Computed values

At the PET-OMat-S (machine-learned potential) level, RuNiAl3 (I4mm) (at 5 GPa) shows a volume of 13 Å³/atom.